Calculated properties

With RPBE//rev-vdW-DF2, we obtain for the reaction Ru(hfac)2* → Ru(hfac)* + hfac* on Ru(0001) (hfac: hexafluoroacetylacetonate) (remark: this method puts whole depositions too far uphill) a ΔrE for separately adsorbed species of 0.13 eV.
Calculations on SiH* dissociation to H* and Si* on the Mo(110) surface with optB88-vdW//rev-vdW-DF2 (remark: not checked against measurements) yield a ΔrE for separately adsorbed species of -0.34 eV.